Calculated properties

formula	case	functional	remark	result
hcp Ru(0001) / hcp Ru(0001) interface with 3.5 B atoms per nm² inserted	stack order bottom → top, close-packed rows ∥	r2SCAN	an idealized interface	average Bader charge of B atoms in the interlayer -0.12 e; min. B-Ru interatomic distance, d$_{min}$ 2.05 Å
melt-quenched W$_2$B interlayer about 10 Å thick between bcc Mo(110) electrodes	ground state among 3 small samples only, first-named layer at the bottom, close-packed rows parallel across the stack	r2SCAN	a learned potential made the glass	average Bader charge of B atoms in the interlayer -0.92 e; average Bader charge of W atoms in the interlayer 0.38 e